Calculated properties

| formula | space group | system | functional | remark | ¹⁹⁷Au isotropic hyperfine coupling constant [MHz] | ¹⁹⁷Au anisotropic hyperfine coupling b (A_∥ = a + 2b) [MHz] |
|---|---|---|---|---|---|---|
| 4H-silicon carbide | P63mc | interstitial Au atom, 4H polytype, charge +2, spin 1/2, about Cs symmetry, nucleus: Au with 4 C at 2.04 to 2.38 Å and 1 Si at 2.31 Å, part of the defect, 2.1 Å from the atom with the most spin | DD-PBE0 on HSE06 geometries | transition-metal guests' couplings missed their lab check; rough, as it's sensitive to the k-mesh; the orbital term is left out, and may be large | -18.6 | 21.4 |